Simulation summary

MACE-MPA-0 (machine-learned potential) run on Sc₄AsSe₄ in I4/m finished: C44 = 33.44 GPa, ν_VRH = 0.185, polycrystalline longitudinal sound velocity = 4.850 km s⁻¹, polycrystalline shear wave velocity = 3.016 km s⁻¹, Debye temperature from elastic constants = 350.7 K
rMS-RPBEl run on LaPtBN in P4/nmm finished: electronic DOS in a window of about ±0.2 eV centered on the Fermi energy = 0.292 states/eV per atom
DFT-r2SCAN run on Bi₃SbS₆ in Cmc2₁, (1 1 0) surface plane, 8.5 Å film finished: electron affinity (EA) = 3.91 eV
EAM (force field) run on Co₂PdNi₄ in R3m finished: C44 = 55.50 GPa, ν_VRH = 0.331, polycrystalline longitudinal sound velocity = 5.238 km s⁻¹, polycrystalline shear wave velocity = 2.635 km s⁻¹, Debye temperature from elastic constants = 387.8 K
DFT-PBEsol run on FeTi₂Si₂ in P4/mbm, (1 0 0) surface plane, 6.0 Å film finished: total magnetic moment per atom = 0.00 Bohr magnetons per atom
DFT-r2SCAN run on Ba₂LaRuO₆ in P1̄, rubidium replacing barium (Rb_Ba), 1 in 6 (remark: not the ground state) finished: length of lattice vector a = 6.043 Å, b = 6.043 Å, c = 6.054 Å, mean dopant–neighbour distance over the 12 closest atoms = 3.118 Å, ΔV/V (per-atom volumes) = -0.029 %
SevenNet-0 (machine-learned potential) run on Mg2ScSbO6 in R3, neutral Sc vacancy, 40-atom cell, from the pure elements finished: defect formation enthalpy ΔHf = 12.47 eV
DFT-HSE06 run on TaWMoSi₆ in I4mm, (1 1 0) surface plane, 6.8 Å film (remark: doubtful: it includes the strain energy of another functional's geometry) finished: surface energy per unit area = 2.50 J/m^2